First-principles data

Within r²SCAN-D4/SMD//B3LYP-D4, Si-O bond cleavage in Si(C6H5)(OH)2-OSiH3 by HF2⁻ in water (cluster model of a low-k film or silane monolayer) (1 M etchant, 3 more waters treated explicitly, associative channel) (remark: this method missed its lab check; in ωB97M-V/SMD it lies below a neighboring minimum, so is no barrier from that side) is found to have a ΔG of TS2 vs. separated reactants (H transfer, 25 °C) of 27.3 kJ/mol.

Within r²SCAN-D4/SMD//B3LYP-D4, the aqueous cleavage of the Si-Si bond of SiH2F-SiH3 (a cluster model of silicon) by water (helped by H3PO4) (3 further explicit waters, etchant at 1 mol/L, associative path) (remark: this method missed its lab check; the vibrations don't confirm a saddle) is found to have a G_rel of the second TS (Si–Si bond rupture, 25 °C, zero at the isolated reactants) of 97.4 kJ/mol.

Within ωB97M-V/C-PCM//B3LYP-D4, the aqueous Sn(OH)-OSnOH + HCl reaction (Sn–O cleavage, SnO cluster model) (extra explicit H2O: 3, etchant: 1 mol/L, preassociated, pathway: metal binds incoming ligand first) (remark: this method missed its lab check; no saddle was found, so a constrained structure stands in for it; includes the metal's uptake of water; the metal may hold too few waters; forms with a further bridge, which can be much lower, were left out) is found to have a ΔG of TS2 vs. separated reactants (Sn–O cleavage, 25 °C) of -124.5 kJ/mol.

Within ωB97M-V/SMD//B3LYP-D4, the aqueous cleavage of the Ge-Si bond of Ge(OH)-Si at a corner of a ten-atom cage cut from silicon and capped with H, as on a (111) face, with Si elsewhere (a cluster model of SiGe) by OH⁻ (1 M etchant, 3 more waters treated explicitly, associative channel) (remark: this method missed its lab check; no saddle was found, so a constrained structure stands in for it) is found to have a ΔG of TS2 vs. separated reactants (Ge–Si cleavage, 25 °C) of 71.7 kJ/mol.